Simulation summary

AgW (space group Pm-3m)
functional: SevenNet-0 (machine-learned potential)
mixing energy relative to W and Ag in the Im3̄m structure: 1114 meV atom⁻¹